According to r2SCAN, Ta5AlGe2 in #140 has a spin polarisation of the current, negative for the minority spin of 0.00 %, a lowest plasma frequency of any direction of 2.30 eV, a highest plasma frequency of any direction of 2.51 eV, a resistivity times mean free path of 41.3 10⁻¹⁶ Ω m², a resistivity times mean free path, along the best axis of 38.7 10⁻¹⁶ Ω m² and a resistivity times mean free path, along the worst axis of 42.7 10⁻¹⁶ Ω m².
According to r2SCAN+rVV10, Sr3MgO in #221 has a least plasma energy over polarisations of 3.08 eV, a ratio of the second-greatest to the greatest of the three principal plasma energies of 1, a share of sunlight that a flat surface absorbs of 53 %, a transmittance of daylight through a film 10 nm thick of 48 %, a plasmonic quality −ε1/ε2 at 633 nm of 0.00 and a reflectance at 633 nm of 37 %.
According to Meep, on r2SCAN, TaW2Si6 in #21 has a wire-grid extinction ratio at 365 nm of 57.0 dB and a wire-grid transmittance at 365 nm of 58 %.
According to BSE on r2SCAN, ZnAlNOF6 in #12 has a linear dichroism of the N K edge of 25.26 Mb and a depth of the N K edge's first peak under the conduction band by the Bethe-Salpeter equation of 8.2 eV.